When an O atom (bonded to 3 In and 1 Zn at 1.98 to 2.27 Å) in amorphous In-Ga-Zn-O (In:Ga:Zn = 5:1:6) (defect-free, quenched sample 1) is calculated with r²SCAN with semicore states (remark: such values missed their lab check; a learned potential made the glass), the ¹⁷O NMR quadrupolar coupling parameter C_Q is 2.81 MHz.
We ran LDA on tetragonal P42/nmc HfO$_2$ with Sc substituting 12.5% of the cation sites and charge-compensating vacancies on 3.12% of the O sites (clamped to the polar phase's (111) plane at -2% biaxial strain, in its own lowest orientation, one quasi-random Hf28Sc4O62 cell) (remark: the same calculation in r2SCAN+rVV10 missed its lab check; the tetragonal cell is distorted, and is tetragonal only on average) and found that its direction-averaged clamped-strain static permittivity is 28.1, its clamped out-of-plane static dielectric constant, with the fourfold axis tilted about 55° from the normal is 30.0, its smallest principal static relative permittivity, strain-clamped is 22.2, its intermediate principal static dielectric constant at constant strain is 27.9 and its ε$_{max}$^S (static, largest principal value) is 34.1.
When gaseous Al2(dmap)2(Me)4 (from the crystal with space group P21/c, 4 formula units per primitive cell, hypothetical packing copied from the In analogue, an ordered model of a disordered crystal) is calculated with rev-vdW-DF2, the electric dipole moment is 0.00 D, the mean Al–O bond distance is 1.910 angstrom, the mean Al–C bond distance is 1.990 angstrom and the mean Al–N bond distance is 2.431 angstrom.
We ran rev-vdW-DF2 on the reaction N2H4* → NH2NH* + H* on Rh(111) precovered with 4.0 Cl per nm² (1.01 nm² cell) (remark: this method missed its lab check on clean surfaces' barriers; any barrier to entering the layer is left out) and found that its transition-state energy referenced to the vapor-phase reactant is -0.59 eV.
When the reaction [C2H3O2]* + Ru(EtCp)2 → EtCp* + [C2H3O2]Ru(EtCp) (Ru(EtCp)2 = bis(ethylcyclopentadienyl)ruthenium) at a full inhibitor layer of acetic acid (bound by AcOH + NH2* → C2H3O2* + NH3; 4.3 per nm²), less one molecule per cell, on a-Si$_3$N$_4$ with 4.3 NH$_2$/nm² and 4.3 NH/nm² (1.16 nm² cell) is calculated with r²SCAN+rVV10 (remark: not checked against measurements; from a constrained structure, not a true saddle; its edge-sharing tetrahedra may be unusually reactive; one patch of a glass that a learned potential made; the slab has a lower form), the energy of the transition state with respect to the separated reactants is 4.37 eV and the reaction barrier from the adsorbed state is 5.35 eV.
When the gas-phase reaction Hf(NEtMe)(OMe)3 → Hf(OMe)3 + NEtMe is calculated with a collision-limit estimate on ωB97M(2)//PBE0-D3(BJ) (remark: not checked against measurements), the log10 of an upper bound on the high-pressure rate constant in s⁻¹ at 200 °C is -20.7, the log10 of an upper bound on the high-pressure rate constant in s⁻¹ at 300 °C is -13.4 and the log10 of an upper bound on the high-pressure rate constant in s⁻¹ at 400 °C is -8.2.
We ran r²SCAN+rVV10 on the P21/c monoclinic phase of Hf$_{0.5}$Zr$_{0.5}$O$_2$ with In dopants on 3.12% of cation sites and Ta co-dopants on 3.12% (stress-free, one quasi-random Hf15Zr15InTaO64 cell) and found that its effective coordination number of In is 6.6, its d$_{mean}$(In), bond length is 2.193 angstrom, its effective coordination number of Hf is 6.7, its d$_{mean}$(Hf), bond length is 2.128 angstrom, its effective coordination number of Zr is 6.7 and its d$_{mean}$(Zr), bond length is 2.139 angstrom.
When the formation of CH$_2$* and adsorbed atomic carbon from CH$_2$C* on Al-terminated gamma-TiAl(110) is calculated with harmonic transition-state theory on rev-vdW-DF2 (remark: this method missed its lab check on barriers), the lg(k$_{fwd}$/s⁻¹) at 200 °C is -1.3, the lg(k$_{fwd}$/s⁻¹) at 300 °C is 1.1, the lg(k$_{fwd}$/s⁻¹) at 400 °C is 2.8 and the log10 of the reverse rate coefficient in s⁻¹ per surface site at 300 °C, for unit coverages of the reacting species is -1.3.
We ran r²SCAN+rVV10 on Mg-substituted polar orthorhombic ZrO$_2$ with Mg on 6.25% of cation sites and 3.12% of the O sites vacant to compensate it (stress-free, one quasi-random Zr30Mg2O62 cell, uniform polarization reversal with the polar and spacer layers swapping roles) and found that its average displacement of the anions with respect to the cations is 0.471 angstrom and its average dynamical charge per anion along the switching path is -1.98 e.
We ran rev-vdW-DF2 on OH* on N/Ti-terminated TiN(100) and found that its adsorbate net charge from Bader charge analysis is -0.60 e, its work function shift on adsorption at 1 adsorbate per 1.07 nm² is 0.24 eV and its harmonic ν$_{max}$ of the adsorbate is 3736 cm^-1.
We ran r2SCAN on P substituting for Co at the Σ9 (221)[1-10] symmetric tilt grain boundary in fluorite CoSi2 (one solute atom per 1.27 nm²) (remark: not checked against measurements) and found that its free-surface minus interface segregation energy per solute atom (Rice-Wang, negative = embrittling), with the most stable site on either fracture surface is -1.78 eV, its Δ(2γ_int), solute at its most stable site on either fracture surface is -0.22 J m⁻² and its free surface segregation energy E$_{seg}$ (bulk CoSi$_2$ substitutional reference, solute in its lowest-energy site on either fracture surface, exothermic negative) is -1.72 eV.
We ran transition-state theory on HSE06-D3(BJ)//r²SCAN+rVV10 on the reaction O-H* + MoCl5 → O-MoCl4* + HCl at a full inhibitor layer of pyrrole (bound by pyrrole + OH* → C4H4N* + H2O; 2.7 per nm²) on amorphous Al2O3 with 7.2 OH per nm² (1.11 nm² cell, gas at 10 Pa) (remark: not checked against measurements; from a constrained structure, not a true saddle; its electronic state is in doubt; one patch of a glass that a learned potential made; the slab has a lower form; the true top may be higher; with estimated vibrations) and found that its Arrhenius activation energy referenced to the adsorbed state at 400 °C is 0.72 eV, its log10 of the surface reaction rate constant relative to the adsorbed state, k in s⁻¹, T = 400 °C is 7.8 and its log10 of the reactive sticking probability at 400 °C is -0.1.
When initially bare W(110), after adsorbing 21.2 O per nm² (0.85 nm² cell) is calculated with rev-vdW-DF2//r²SCAN+rVV10 (remark: a rebuilt layer, which a real surface needn't reach; r2SCAN+rVV10 missed its lab check on level shifts; this coverage is unstable against its neighbours, or a lower structure was missed), the work function Φ is 6.24 eV and the work function change upon surface modification is 1.24 eV.
We ran HSE06 ΔSCF on r²SCAN+rVV10 geometries on a Zn atom (in CH3Zn; bonded to C, and to Si of the surface) of reacted ZnMe2 (split into CH3Zn (on Si) and CH3 (on Si)) on p(2×2) asymmetric-dimer reconstruction of clean Si(100) (coverage 0.85 per nm²) (remark: not checked against measurements; other products may be lower) and found that its core-level Zn 2p3/2 binding-energy shift (relative to Zn bonded to 2 C in gaseous ZnMe2) is -1.31 eV.
When polar orthorhombic (Pca21) HfO2 with Sn on 3.12% of the cation sites and uncompensated vacancies on 1.56% of the O sites (stress-free, one quasi-random Hf31SnO63 cell) is calculated with r²SCAN+rVV10, the average dynamical charge of Sn, Born (transverse) is 3.45 e, the average dynamical charge of Hf, Born (transverse) is 5.21 e and the average dynamical charge of O, Born (transverse) is -2.62 e.
We ran ωB97M-V//ωB97X-D3(BJ) on gaseous W(C2H4)(CO)5 (name: pentacarbonyl(ethylene)tungsten) and found that its energy of the relaxed cation relative to the cation at the neutral geometry is -0.20 eV.
When dissociation of adsorbed cyclo[CH(CH$_2$CH$_3$)CH$_2$CH$_2$CH$_2$CH$_2$] into cyclo[C(CH$_2$CH$_3$)CH$_2$CH$_2$CH$_2$CH$_2$]* and H* on Mo(110) is calculated with rev-vdW-DF2 (remark: this method missed its lab check), the intrinsic activation energy of the surface step, from the adsorbed reactant is 0.80 eV and the transition-state energy referenced to the vapor-phase reactant is 0.03 eV.
We ran r2SCAN on Cu at the (11$\bar{2}$2)[1$\bar{1}$00] symmetric tilt grain boundary of hcp Ru (substituting for Ru 2.3 Å from the boundary plane, one solute atom per 0.95 nm²) (remark: this method missed its lab check) and found that its solute binding energy relative to a substitutional site in bulk Ru, negative if bound is -0.12 eV.
We ran RPBE on diffusion of the Si vacancy along the coincidence interface of tetragonal WSi2(110) with Ti-terminated TiN(111) (matched at 4:9 surface cells, rotated by 0.2°, TiN strained by 1.2% and 0.4%) (remark: the same calculation in r2SCAN missed its lab check; an idealized interface) and found that its migration barrier along [$\bar{1}$11] is 1.62 eV, its migration barrier in the plane, perpendicular to [$\bar{1}$11] is 1.62 eV, its migration barrier along the easiest direction, referenced to bulk is 1.00 eV and its migration barrier in the easiest direction minus the bulk's, plus the segregation energy is 0.07 eV.
We ran r2SCAN on a Ta substitutional on Hf neighboring a N interstitial defect in baddeleyite-type HfO$_2$ (charge 0, at a 3-fold site of O, C1 symmetry, atom: the defect's N, with 1 O, 1 Ta and 2 Hf as neighbours) and found that its highest single-atom vibrational wavenumber with all other atoms frozen is 795 cm^-1, its ν̃_E (intermediate-stiffness axis, all other atoms fixed) is 577 cm^-1 and its Einstein-oscillator wavenumber ν̃_E for one atom vibrating along its axis of smallest force constant in an otherwise rigid lattice is 440 cm^-1.
When Al-for-W substitution in amorphous W$_{36}$Si$_{14}$N$_{50}$ (mean over sites) is calculated with RPBE on r²SCAN geometries (remark: not checked against measurements; a learned potential made the glass; the glass settled further at some sites), the substitutional energy with respect to bulk aluminum and bulk tungsten is -1.16 eV.
When wurtzite Al0.67Sc0.33N with B on 2.08% of the cation sites (stress-free, one quasi-random Al31Sc16BN48 cell, single domain) is calculated with HSE06 (remark: not checked against measurements), the stiffness coefficient C11 is 310 GPa, the stiffness coefficient C12 is 148 GPa, the stiffness coefficient C13 is 134 GPa, the stiffness coefficient C33 is 205 GPa and the stiffness coefficient C44 is 106 GPa.
When the reaction O-H* + Ru(tmm)(CO)3 → O-Ru(CO)3(tmm·H)* (Ru(tmm)(CO)3 = tricarbonyl(trimethylenemethane)ruthenium) at a full inhibitor layer of (dimethylamino)trimethylsilane (bound by SiMe3(NMe2) + H* → SiC3H9* + C2H7N; 3.4 per nm²) on amorphous InGaZnO4 with 6.9 OH per nm² (1.16 nm² cell, gas at 10 Pa) is calculated with transition-state theory on r²SCAN+rVV10 (remark: not checked against measurements; a surface atom is drawn up, over an unknown barrier; from a constrained structure, not a true saddle; one patch of a glass that a learned potential made; the slab has a lower form; with estimated vibrations), the Arrhenius activation energy referenced to the adsorbed state at 250 °C is 3.30 eV, the log₁₀ of the Arrhenius prefactor for the surface reaction starting from the adsorbed state, in s⁻¹, at 250 °C is 12.9, the log10 of the surface reaction rate constant relative to the adsorbed state, k in s⁻¹, T = 250 °C is -18.9 and the log10 of the reactive sticking probability at 250 °C is -33.6.
When the reaction [Co(H$_2$O)$_6$]²⁺ + C$_3$H$_3$N$_2$⁻ ⇌ [Co(C$_3$H$_4$N$_2$)(OH)(H$_2$O)$_4$]⁺ + H$_2$O in aqueous solution (ligand, in any protonation state: pyrazole) is calculated with r²SCAN-D4/SMD//B3LYP-D4 with 12 explicit outer waters (remark: the same calculation in ωB97M-V/SMD missed its lab check; the method's mean absolute error on like measurements is 1.9 log units), the log10 of the association constant at 25 °C is 9.2.
When the reaction Si-O + HBr → Si-Br + H-O of one molecule with one Si-O bond in amorphous SiO2 (at one 1.64 Å bond picked for a low transition state, with the attacked Si bonded to 4 O, and the leaving O to 2 Si at an angle of 128° to the bond) is calculated with r²SCAN on r²SCAN+rVV10 geometries (remark: not checked against measurements; a learned potential made the glass), the energy of the pre-reaction complex relative to the gas-phase molecule and the bare glass is -0.01 eV.
When Hf-doped SrTiO$_3$ perovskite (5 Hf replacing Ti per 8 f.u.) (one quasi-random cell, stress-free, space group P1, pseudocubic axes a ≤ b ≤ c) is calculated with r²SCAN+rVV10 (remark: not checked against measurements; the cell is polar, so this may be a frozen ferroelectric's response; omits the quantum motion that keeps real SrTiO3 non-polar; includes local shifts around the defects), the ionic polarisation using formal charges is 7.6 μC cm⁻².
When aqueous Si-N scission with HF$_2$⁻ as the etching species (Si(NH$_2$)$_3$-N(CH$_3$)SiH$_3$ cluster for SiCN) (3 further explicit waters, etchant at 1 mol/L, associative path) is calculated with ωB97M-V/SMD//B3LYP-D4 (remark: this method missed its lab check), the electronic energy of the pre-reaction complex with respect to the separated reactants is -52.0 kJ/mol, the electronic energy of the first transition state (Si-F bond formation) relative to the separated reactants is -41.9 kJ/mol, the ΔE$_{el}$ (separated reactants → INT1 adduct) is -105.6 kJ/mol, the ΔE$_{elec}$ of the H-transfer transition state TS2 vs. separated reactants is -38.1 kJ/mol, the electronic energy change on forming the second intermediate (an adduct) from the isolated reactants is -42.3 kJ/mol and the electronic energy of the third saddle point (H transfer) relative to the separated-reactant limit is -38.8 kJ/mol.
When an Au substitutional on Si in 4H-SiC in No. 186 (on the hexagonal site of Si, net spin 1 μB at charge -2 and 0 μB at charge -3) is calculated with DD-r²SCAN + one-dimensional multiphonon theory with HSE06 coupling (remark: such values missed their lab check badly, and real capture can be far faster), the direct nonradiative multiphonon electron capture cross section at T = 300 K, initial charge state -2 is 6.1e-20 cm².
When an In atom (bonded to 5 O; 3.75 Å from the defect) at interstitial H (charge -1; as H on metal; nearest metals Ga at 1.7 Å, Ga at 1.7 Å, Ga at 2.8 Å, Ga at 3.1 Å and Zn at 3.3 Å) in amorphous In-Ga-Zn-O (In:Ga:Zn = 2:1:1) is calculated with r2SCAN (remark: such values missed their lab check, which had only other elements; a learned potential made the glass; usually not the lowest form at this charge; the sign means little, as η is near 1), the ¹¹⁵In NQCC (C_Q) is -159 MHz and the EFG tensor asymmetry is 0.94.
We ran HSE06 on r²SCAN geometries on an O atom (bonded to 2 In, 1 Ga and 1 Zn; 3.82 Å from the defect) at an O vacancy (charge +2; the missing O was bonded to 3 In and 1 Zn; nearest metals In at 2.3 Å, In at 2.3 Å, Zn at 2.6 Å, In at 2.6 Å and In at 3.7 Å) in amorphous In-Ga-Zn oxide (In:Ga:Zn = 5:1:3) (remark: such values missed their lab check; a learned potential made the glass) and found that its ¹⁷O NMR quadrupolar coupling parameter C_Q is 2.06 MHz.
When gas-phase ligand exchange between SiF$_4$ and Al(CH$_3$)$_2$Cl to form SiClF$_3$ and Al(CH$_3$)$_2$F is calculated with r²SCAN-D4//ωB97X-D3(BJ) (remark: not checked against measurements), the singlet TS enthalpy at 298 K with respect to the isolated reactants (step 1 of 2) is 13.2 kJ/mol.
We ran r2SCAN on an O atom (bonded to 2 In, 1 Ga and 1 Zn; 3.76 Å from the defect) at an O vacancy (charge 0; the missing O was bonded to 2 In and 2 Ga; nearest metals In at 2.1 Å, In at 2.1 Å, Ga at 2.1 Å, Ga at 2.4 Å and In at 3.5 Å) in amorphous In-Ga-Zn-O (In:Ga:Zn = 3:2:1) (remark: such values missed their lab check; a learned potential made the glass) and found that its ¹⁷O NMR quadrupolar coupling parameter C_Q is 2.10 MHz and its EFG tensor asymmetry is 0.60.